Mo6Nb3W (No. 38) / r2SCAN meta-GGA / mean nearest-neighbour (NN) distance of niobium for a coordination number of 8 2.781 Å